r2SCAN meta-GGA run on Si: silicon with 2 B added and 3 Si removed, in charge state −1, structure 96c0c8 finished: energy change from the start = -0.43 eV